| Formula | Space group | Method | B0 [GPa] | experiment |
|---|---|---|---|---|
| ZrGeO4 (zirconium germanate) | P4/nbm, #125 | DFT (PBEsol) | 236 | ZrGeO4 (I41/a): bulk modulus = 238 GPa |